DFT results

Calculations on Ca2ZrNi9 in R-3m with r²SCAN yield an avg. Bader vol. (Ca) of 12.1 Å3, an avg. Bader vol. (Zr) of 14.3 Å3 and an avg. Bader vol. (Ni) of 14.0 Å3.
Calculations on ZrFe2P2 in P-3m1 with r2SCAN+SOC yield a MAE/V of 0.36 MJ/m³ and a MAE of 0.083 meV per magnetic atom.
Calculations on Sr2GeO4 in P2_1/m, monoclinic with r²SCAN yield a hole effective mass along the b axis of 1.2 m_e and a m*h (∥ [101]) of 6.1 m_e.
With HSE, we obtain for VTlCs2I6 in C2/m, monoclinic a maximum absolute site-projected moment within V spheres of 1.99 Bohr magnetons.
With r2SCAN+rVV10, we obtain for Na3SbSe3 in P213 a mean Bader effective charge QB of Na of 0.85 e, a mean Bader effective charge QB of Sb of 0.86 e and a mean Bader effective charge QB of Se of -1.14 e.
With HSE, we obtain for Nb2N in Pnnm, orthorhombic a calculated energy band gap of 0.00 eV. When Nb2N (hexagonal, P63/mmc) is measured, the band gap is 0 eV (a metal, no gap).
Calculations on LuEuGe4N7 in P6_3mc, hexagonal with r²SCAN yield an atomic volume of 13.0 Å³/atom.
Calculations on MnNb3P6O24 in P1, triclinic with r2SCAN+U yield a VBM offset between the two spin channels of 1.05 eV and an opposite-spin CBM relative to the overall CBM of 1.01 eV.
Calculations on γ-Ni2SiO4 with HSE yield a calculated energy band gap of 4.93 eV.
With r²SCAN, we obtain for CrMnZnS4 in Imma, orthorhombic an elastic stiffness constant C11 of 144 GPa, an elastic stiffness constant C12 of 45.5 GPa, an elastic stiffness constant C13 of 77.0 GPa, an elastic stiffness constant C22 of 149 GPa, an elastic stiffness constant C23 of 78.0 GPa and an elastic stiffness constant C33 of 110 GPa.
With r²SCAN, we obtain for Al2Ir3Ti in P4/mmm, tetragonal an ε2 at 3 eV excluding the intraband (Drude) term of 15 and an ε2 at 5 eV excluding the intraband (Drude) term of 11.
With r²SCAN, we obtain for Sn7Ag2Ca6 in C2/m, monoclinic an electron occupation of the 4d subshell per silver atom of 9.8, an occupied Ag 4d band centre relative to EF of -5.28 eV, an electron occupation of the 5s subshell per tin atom of 1.6, an occupied Sn 5s band centre relative to EF of -7.21 eV, an electron occupation of the 5p subshell per tin atom of 3.5 and an occupied Sn 5p band centre relative to EF of -2.11 eV.
With r²SCAN, we obtain for Ni8Zr in I4/mmm, tetragonal (remark: metallic, and in good metals electrons carry most of the heat) a bulk-to-shear modulus ratio of 2.31, a longitudinal sound velocity of 5.93 km/s, a transverse wave speed cT of 3.11 km/s, a mean sound velocity vm of 3.48 km/s, a Debye temperature of 458 K and a κph,min of 1.3 W/(m K).
Calculations on GaAg3Sr in I4mm, tetragonal with r²SCAN yield an electron occupation of the 4d subshell per silver atom of 9.8, an occupied Ag 4d band centre relative to EF of -4.99 eV, an electron occupation of the 4s subshell per gallium atom of 1.5, an occupied Ga 4s band centre relative to EF of -6.42 eV, an electron occupation of the 4p subshell per gallium atom of 2.8 and an occupied Ga 4p band centre relative to EF of -2.33 eV.
With r²SCAN, we obtain for RhMnV2 in P4/mmm, tetragonal an avg. Bader vol. (V) of 10.7 Å3, an avg. Bader vol. (Mn) of 14.3 Å3 and an avg. Bader vol. (Rh) of 18.4 Å3.
Calculations on Ba2Mg2As2O in C2/m with r²SCAN yield an avg. Bader vol. (Ba) of 27.2 Å3, an avg. Bader vol. (Mg) of 6.2 Å3, an avg. Bader vol. (As) of 41.9 Å3 and an avg. Bader vol. (O) of 18.8 Å3.
Calculations on GaPd6Fe in P4/mmm, tetragonal with r²SCAN yield a mean Bader effective charge QB of Fe of 0.86 e, a mean Bader effective charge QB of Pd of -0.26 e and a mean Bader effective charge QB of Ga of 0.68 e.
With r²SCAN, we obtain for Zr6RhPt in R-3 a ρλ product along the least favorable axis of 13.2 ×10⁻¹⁶ Ω m².
Calculations on monazite-type CeAsO4 with r2SCAN+U yield a closest As–O contact distance of 1.68 Å and a closest Ce–O contact distance of 2.47 Å.
With HSE, we obtain for TlGeIrO6 in P-31c a calculated smallest direct gap of 0.26 eV.
With r²SCAN, we obtain for AlGa2La in Cmcm, orthorhombic a La 5d projected DOS at the Fermi level (states/eV per La atom) of 0.41, a La 4f projected DOS at the Fermi level (states/eV per La atom) of 0.068, a Ga 4s projected DOS at the Fermi level (states/eV per Ga atom) of 0.017, a Ga 4p projected DOS at the Fermi level (states/eV per Ga atom) of 0.20 and an Al 3p projected DOS at the Fermi level (states/eV per Al atom) of 0.19.
With r²SCAN, we obtain for Zn2LaCa2 in P4/mbm, tetragonal a plasma energy ħω_p of 3.23 eV, a vF,rms of 4.28 ×10⁵ m/s, a ρλ of 21.9 ×10⁻¹⁶ Ω m², a minimum plasma frequency of 2.89 eV, a plasma frequency along the direction where it is highest of 3.38 eV and a figure of merit ρλ along the optimal transport axis of 21.4 ×10⁻¹⁶ Ω m².
Calculations on V2InK3Cl9 in P-3m1, trigonal with r2SCAN+U+rVV10 yield a VB1–VB2 splitting in the spin channel of the VBM of 0.46 eV.
Calculations on MgCuK2Br5 in Cmc2_1, orthorhombic with HSE yield a calculated energy band gap of 3.48 eV.